- Cd4BeTe5 (I-4), wavelength: 450, thickness: 1000, diameter: 30, bias: 2, gap: HSE06, bands: semilocal: HSE06, with r2SCAN's spin-orbit correction calculated band gap in the photodiode 1.71 eV
- Cd<sub>3</sub>ZnSe<sub>4</sub> (P-43m), wavelength: 450, thickness: 1000, diameter: 30, bias: 2, gap: HSE06, bands: semilocal: HSE06, with r2SCAN's spin-orbit correction calculated band gap in the photodiode 1.58 eV